Compound & Symmetry & Method & Remark & Result \\
\hline
PbBeSb$_2$ & I$\bar{4}$2d & PET-OMAD-S (machine-learned potential) & - & G$_H$ 21.05 GPa; VRH Young's modulus 54.85 GPa; single-crystal elastic constant C11 64.46 GPa; single-crystal elastic constant C12 38.40 GPa; single-crystal elastic constant C13 36.71 GPa; single-crystal elastic constant C33 65.51 GPa \\
Ir$_3$CoGe$_4$ & Pm & PET-OMat-S (machine-learned potential) & - & G$_H$ 67.84 GPa; VRH Young's modulus 179.1 GPa; largest normal-mode wavenumber at the simulation cell's Brillouin-zone center 265.1 cm-1; energy of mixing ΔE$_{mix}$ (reference states: CoGe and IrGe, both in space group Pnma) 6.368 meV atom⁻¹; VRH Poisson's ratio 0.320; longitudinal sound velocity v$_l$ (polycrystalline) 4.537 km s⁻¹ \\
RuLiBr$_6$ & R$\bar{3}$ & SevenNet-l3i5 (machine-learned potential) & not the ground state & G$_H$ 4.37 GPa; VRH Young's modulus 11.64 GPa; single-crystal elastic constant C11 16.72 GPa; single-crystal elastic constant C12 7.52 GPa; single-crystal elastic constant C13 8.98 GPa; single-crystal elastic constant C33 20.01 GPa \\
GaAl$_4$As$_4$Bi & I$\bar{4}$m2 & DFT-PBEsol & - & G$_H$ 35.09 GPa; VRH Young's modulus 89.08 GPa; single-crystal elastic constant C11 120.0 GPa; single-crystal elastic constant C12 25.53 GPa; single-crystal elastic constant C13 47.99 GPa \\
Mo$_2$VNb$_5$ & C2 & PET-OMAD-S (machine-learned potential) & - & G$_H$ 45.65 GPa; VRH Young's modulus 125.9 GPa; largest normal-mode wavenumber at the simulation cell's Brillouin-zone center 239.0 cm-1; energy of mixing ΔE$_{mix}$ (reference states: V$_3$Mo and Nb$_3$Mo, both in space group Immm) 21.57 meV atom⁻¹; VRH Poisson's ratio 0.379; longitudinal sound velocity v$_l$ (polycrystalline) 5.116 km s⁻¹ \\
GaPtTa & F$\bar{4}$3m & PET-OMAD-S (machine-learned potential) & - & G$_H$ 66.75 GPa; VRH Young's modulus 178.6 GPa; single-crystal elastic constant C11 245.4 GPa; single-crystal elastic constant C12 151.8 GPa; single-crystal elastic constant C44 84.69 GPa; VRH Poisson's ratio 0.337 \\
barium triselenide & Cmcm & PET-OMat-S+D3(BJ) (machine-learned potential) & - & G$_H$ 7.51 GPa; VRH Young's modulus 20.19 GPa; E − E(P$\bar{4}$21m) 91.36 meV atom⁻¹; VRH Poisson's ratio 0.343; longitudinal sound velocity v$_l$ (polycrystalline) 2.588 km s⁻¹; transverse elastic wave velocity in the polycrystal 1.264 km s⁻¹ \\
Mo$_5$ZrC$_6$ & P4/mmm & PET-MAD-S 1.6 (machine-learned potential) & - & G$_H$ 123.3 GPa; VRH Young's modulus 324.1 GPa; single-crystal elastic constant C11 418.6 GPa; single-crystal elastic constant C12 291.8 GPa; single-crystal elastic constant C13 154.6 GPa; single-crystal elastic constant C33 577.5 GPa \\
GeZrSnO6 & Cm & rigid-ion Morse (force field) & - & G$_H$ 66.40 GPa; VRH Young's modulus 177.1 GPa; largest normal-mode wavenumber at the simulation cell's Brillouin-zone center 917.7 cm-1; VRH Poisson's ratio 0.333; longitudinal sound velocity v$_l$ (polycrystalline) 6.773 km s⁻¹; transverse elastic wave velocity in the polycrystal 3.386 km s⁻¹ \\
Au$_2$Ta$_3$ & I4/mmm & SevenNet-l3i5 (machine-learned potential) & - & G$_H$ 37.59 GPa; VRH Young's modulus 105.5 GPa; single-crystal elastic constant C11 222.4 GPa; single-crystal elastic constant C12 178.5 GPa; single-crystal elastic constant C13 160.0 GPa; single-crystal elastic constant C33 207.5 GPa \\
CuZr$_4$Mg & P4/mmm & SevenNet-l3i5 (machine-learned potential) & - & G$_H$ 24.79 GPa; VRH Young's modulus 67.07 GPa; single-crystal elastic constant C11 102.6 GPa; single-crystal elastic constant C12 62.02 GPa; single-crystal elastic constant C13 66.82 GPa; single-crystal elastic constant C33 88.20 GPa \\
BaSrLuAsO6 & F-43m & MACE-MPA-0 (machine-learned potential) & - & G$_H$ 87.27 GPa; VRH Young's modulus 217.2 GPa; largest normal-mode wavenumber at the simulation cell's Brillouin-zone center 720.4 cm-1; VRH Poisson's ratio 0.245; longitudinal sound velocity v$_l$ (polycrystalline) 6.032 km s⁻¹; transverse elastic wave velocity in the polycrystal 3.507 km s⁻¹ \\
CdSiBr$_6$ & R$\bar{3}$ & PET-MAD-S 1.6+D3(BJ) (machine-learned potential) & - & G$_H$ 15.90 GPa; VRH Young's modulus 41.05 GPa; single-crystal elastic constant C11 51.47 GPa; single-crystal elastic constant C12 18.54 GPa; single-crystal elastic constant C13 22.05 GPa; single-crystal elastic constant C33 70.24 GPa \\
Zr2HfN & P63/mmc & PET-OMAD-S (machine-learned potential) & - & G$_H$ 57.08 GPa; VRH Young's modulus 148.2 GPa; single-crystal elastic constant C11 231.3 GPa; single-crystal elastic constant C12 86.88 GPa; single-crystal elastic constant C13 68.56 GPa; single-crystal elastic constant C33 196.6 GPa \\
MgMn2P2 & P-3m1 & DFT-r2SCAN & doubtful & G$_H$ 35.48 GPa; VRH Young's modulus 90.73 GPa; single-crystal elastic constant C11 123.8 GPa; single-crystal elastic constant C12 53.37 GPa; single-crystal elastic constant C13 30.28 GPa; single-crystal elastic constant C33 140.0 GPa \\
Ba$_4$Ge$_2$SeS$_7$ & P1 & DFT-PBEsol & - & G$_H$ 16.05 GPa; VRH Young's modulus 41.14 GPa; VRH Poisson's ratio 0.282; longitudinal sound velocity v$_l$ (polycrystalline) 3.475 km s⁻¹; transverse elastic wave velocity in the polycrystal 1.915 km s⁻¹ \\
TaSe$_4$ & P4/mcc & DFT-r2SCAN & - & G$_H$ 39.18 GPa; VRH Young's modulus 96.00 GPa; single-crystal elastic constant C11 128.1 GPa; single-crystal elastic constant C12 28.80 GPa; single-crystal elastic constant C13 15.53 GPa; single-crystal elastic constant C33 148.0 GPa \\
Cu$_4$NaP$_3$ & R$\bar{3}$m & MACE-MPA-0 (machine-learned potential) & - & G$_H$ 27.88 GPa; VRH Young's modulus 73.35 GPa; single-crystal elastic constant C11 119.0 GPa; single-crystal elastic constant C12 60.07 GPa; single-crystal elastic constant C13 38.48 GPa; single-crystal elastic constant C33 93.94 GPa \\
SnIrTe$_4$ & C2/m & PET-OMAD-S (machine-learned potential) & - & G$_H$ 25.31 GPa; VRH Young's modulus 66.16 GPa; VRH Poisson's ratio 0.307; longitudinal sound velocity v$_l$ (polycrystalline) 3.272 km s⁻¹; transverse elastic wave velocity in the polycrystal 1.726 km s⁻¹; elastic Debye temperature θ$_D$ 192.1 K \\
Al$_3$BP$_3$As & Pmm2 & PET-OMat-S (machine-learned potential) & - & G$_H$ 54.00 GPa; VRH Young's modulus 134.7 GPa; VRH Poisson's ratio 0.247; Vickers hardness (empirical model) 8.154 GPa; longitudinal sound velocity v$_l$ (polycrystalline) 7.504 km s⁻¹; transverse elastic wave velocity in the polycrystal 4.349 km s⁻¹ \\
Zn$_3$CdTe$_2$Se$_2$ & Pmm2 & Stillinger-Weber (force field) & - & G$_H$ 28.03 GPa; VRH Young's modulus 73.30 GPa; largest normal-mode wavenumber at the simulation cell's Brillouin-zone center 308.9 cm-1; energy of mixing ΔE$_{mix}$ (reference states: CdZn$_3$Se$_4$ and CdZn$_3$Te$_4$, both in space group Pmm2) 15.80 meV atom⁻¹; VRH Poisson's ratio 0.308; longitudinal sound velocity v$_l$ (polycrystalline) 4.245 km s⁻¹ \\
GaTi$_4$SiN$_2$ & P$\bar{6}$m2 & PET-OMat-S (machine-learned potential) & - & G$_H$ 102.0 GPa; VRH Young's modulus 252.9 GPa; single-crystal elastic constant C11 270.9 GPa; single-crystal elastic constant C12 96.44 GPa; single-crystal elastic constant C13 107.1 GPa; single-crystal elastic constant C33 294.8 GPa \\
Hf2TaNb5S12 & P1 & PET-MAD-S 1.6 (machine-learned potential) & - & G$_H$ 44.26 GPa; VRH Young's modulus 108.5 GPa; largest normal-mode wavenumber at the simulation cell's Brillouin-zone center 425.2 cm-1; VRH Poisson's ratio 0.226; longitudinal sound velocity v$_l$ (polycrystalline) 4.788 km s⁻¹; transverse elastic wave velocity in the polycrystal 2.848 km s⁻¹ \\
Ca$_3$As$_2$P & P$\bar{6}$2m & SevenNet-0 (machine-learned potential) & - & G$_H$ 20.31 GPa; VRH Young's modulus 53.42 GPa; single-crystal elastic constant C11 77.29 GPa; single-crystal elastic constant C12 36.53 GPa; single-crystal elastic constant C13 32.98 GPa; single-crystal elastic constant C33 74.45 GPa \\
In$_4$NSb$_2$As & Pmm2 & DFT-HSE06 & - & G$_H$ 25.91 GPa; VRH Young's modulus 67.50 GPa; largest normal-mode wavenumber at the simulation cell's Brillouin-zone center 473.2 cm-1; energy of mixing ΔE$_{mix}$ (reference states: In$_4$NAs$_3$ and In$_4$NSb$_3$, both in space group Pmm2) 35.39 meV atom⁻¹; VRH Poisson's ratio 0.302; Vickers hardness (empirical model) 3.913 GPa \\
V2IrCu & P4/mmm & MACE-MPA-0 (machine-learned potential) & - & G$_H$ 75.56 GPa; VRH Young's modulus 199.1 GPa; single-crystal elastic constant C11 304.5 GPa; single-crystal elastic constant C12 107.9 GPa; single-crystal elastic constant C13 152.5 GPa; single-crystal elastic constant C33 211.1 GPa \\
ordered CdS0.25Se0.25Te0.5 & Cm & SevenNet-0 (machine-learned potential) & - & G$_H$ 10.17 GPa; VRH Young's modulus 27.97 GPa; VRH Poisson's ratio 0.374; longitudinal sound velocity v$_l$ (polycrystalline) 3.099 km s⁻¹; transverse elastic wave velocity in the polycrystal 1.389 km s⁻¹; elastic Debye temperature θ$_D$ 146.7 K \\
Zn7SeTe6 & R3m & Stillinger-Weber (force field) & - & G$_H$ 22.70 GPa; VRH Young's modulus 60.15 GPa; single-crystal elastic constant C11 88.93 GPa; single-crystal elastic constant C12 43.03 GPa; single-crystal elastic constant C13 39.85 GPa; single-crystal elastic constant C33 93.09 GPa \\
TlNaSe$_2$S & Cm & SG4 & - & G$_H$ 8.85 GPa; VRH Young's modulus 23.31 GPa; VRH Poisson's ratio 0.316; longitudinal sound velocity v$_l$ (polycrystalline) 2.504 km s⁻¹; transverse elastic wave velocity in the polycrystal 1.298 km s⁻¹ \\
CsMg2Cd2P3 & P4mm & PET-OMat-S (machine-learned potential) & - & G$_H$ 17.32 GPa; VRH Young's modulus 43.48 GPa; single-crystal elastic constant C11 79.88 GPa; single-crystal elastic constant C12 16.41 GPa; single-crystal elastic constant C13 11.34 GPa; single-crystal elastic constant C33 42.27 GPa \\
BiCa$_4$S$_2$Br & I4/mmm & MACE-MPA-0 (machine-learned potential) & - & G$_H$ 25.61 GPa; VRH Young's modulus 63.83 GPa; single-crystal elastic constant C11 97.60 GPa; single-crystal elastic constant C12 21.18 GPa; single-crystal elastic constant C13 16.59 GPa; single-crystal elastic constant C33 76.48 GPa \\
Cu$_4$TiMg & Cmmm & PET-OMAD-S (machine-learned potential) & - & G$_H$ 50.61 GPa; VRH Young's modulus 133.0 GPa; VRH Poisson's ratio 0.314; longitudinal sound velocity v$_l$ (polycrystalline) 5.207 km s⁻¹; transverse elastic wave velocity in the polycrystal 2.711 km s⁻¹; elastic Debye temperature θ$_D$ 383.0 K \\